Simulation summary

When GaAs$_{5}$Se$_{6}$Te$_{3}$ (P3m1) ((0001) biaxial strain, ε = +3%) is calculated with rev-vdW-DF2, the energy relative to the unstrained cell is 11.70 meV/atom and the mean in-plane stress, positive in tension is 2.491 GPa.